First-principles data

| Formula | Symmetry | Functional | Calculated maximum gap around the Fermi energy [eV] | Calculated electronic gap between occupied and empty levels [eV] |
|---|---|---|---|---|
| MgZnSn$_{4}$O$_{10}$ | Amm2 | hybrid DFT (HSE06) | 2.784 | 2.784 |